compound & space group & theory & result \\
\hline
Fe$_{2}$Pd intermetallic & P$\bar{6}$m2, No. 187 & AM05 & density of states within about 0.2 eV of the Fermi level 1.620 states/eV per atom; spin polarisation near the Fermi level -14.05 %; largest spin moment on one atom 2.856 μB \\
Pb2ZnS2Te & I4mm & PBEsol+SOC & density of states within about 0.2 eV of the Fermi level 0.203 states/eV per atom \\